Crystal & Space group & System & Method & M$_{tot}$ per cell [μ_B] & Maximum atom-resolved spin moment [μ_B] \\
\hline
barium lanthanum tantalum oxide Ba$_2$LaTaO$_6$ & R$\bar{3}$ & N replacing O ($\mathrm{N_{O}}$), x_N = 8.33% & PBEsol & 0.998 & 0.499 \\
ceria (CeO2) & Fm-3m & P substituting for O, 1 in 16 & PBEsol & 1 & 0.247 \\